Calculated properties

SrTiO3(001) (tetragonal, TiO2-terminated), bare before adsorption of 0.8 HF per nm² (1.21 nm² surface cell) was studied in r2SCAN+rVV10 (remark: from a provisional projection), where its mean ICOHP of the intact back bonds to Sr, Ti before the modification (surface O bonded to 1 H of the added atoms) equals -2.64 eV and its mean ICOHP of the intact back bonds to Sr, Ti after the modification (surface O bonded to 1 H of the added atoms) equals -1.52 eV.